DFT results

| formula | symmetry | system | method | formation energy [eV/atom] |
|---|---|---|---|---|
| wurtz-stannite Cu2CdSiS4 | - | - | r2SCAN+rVV10 | -0.65 |
| orthorhombic Ca3As2 (tricalcium diarsenide) | #70 | NSP calculation | DFT (r2SCAN) | -1.23 |
| rhombohedral Na3Zn4InF12 | #146 | - | r2SCAN+rVV10 | -2.66 |
| monoclinic Sn3GeO8 | #3 | - | DFT (r2SCAN) | -1.81 |
| trigonal GdAl35N36 | #156 | - | DFT (r2SCAN) | -1.60 |
| KMg3Pd(AsO4)3 | C2/c | - | DFT (r2SCAN) | -1.96 |
| HAsO3 | C2/c | - | r2SCAN+D4 | -1.19 |
| tetragonal TaZnGa2 | #119 | - | DFT (r2SCAN) | -0.17 |
| Ta2FeNiGe2 | P21/m | - | DFT (r2SCAN) | -0.36 |
| triclinic VP2O7 | #2 | - | DFT (r2SCAN) | -2.43 |
| monoclinic Li3Pr4InMo8O32 | #5 | - | r2SCANh | -2.49 |
| rhombohedral RuIr2Zn9 | #166 | - | DFT (r2SCAN) | -0.21 |
| Nb2SiBAs2 | P-4m2 | - | DFT (r2SCAN) | -0.47 |
| rhombohedral Na2BiInTe4 | #166 | - | r2SCAN+rVV10 | -0.67 |
| orthorhombic Ge2Si | #51 | - | DFT (r2SCAN) | 0.01 |
| hexagonal Cs3Rb2AgP2 | #194 | - | DFT (r2SCAN) | -0.35 |